[r2SCAN] Cu5Si (pentacopper silicide) (P21): elastic shear modulus = 57 GPa, Young's modulus = 153 GPa
[r2SCAN] Lu1 Ni8 Pd10 Sc1 Ti4(100) surface (P4mm), spin polarisation off: surface energy per unit area = 2.0 J/m^2
[r2SCAN] Ga1 Gd2 Hf3 N3(001) surface (C2/m): surface energy per unit area = 1.7 J/m^2
[optB86b-vdW] F2 Ge3 Se5 (P21): V/N = 25 Å3/atom